{"compound": "reaction of Si(NH₂)₂F-N(SiH₃)₂ (SiN cluster model) with liquid water to break the Si-N bond", "system": "in neat water with 3 additional explicit waters, associative route", "method": "ωB97M-V/C-PCM//B3LYP-D4", "remark": "this method missed its lab check", "ΔG of the reactant complex vs. separated reactants (25 °C) [kJ/mol]": 27.2, "ΔG of the first intermediate (adduct) vs. separated reactants at 25 °C [kJ/mol]": 50.9, "Gibbs energy ΔG at 25 °C of transition state 2 (3 hydrogen transfers) referenced to infinitely separated reactants [kJ/mol]": 73.2, "Gibbs free energy of the second intermediate (adduct) relative to the separated reactants at 25 °C [kJ/mol]": -2.5, "free energy of the H-transfer transition state TS3 relative to the isolated reactants at 25 °C [kJ/mol]": 34.9, "ΔG(INT3, adduct) vs. separated reactants at 25 °C [kJ/mol]": 36.4}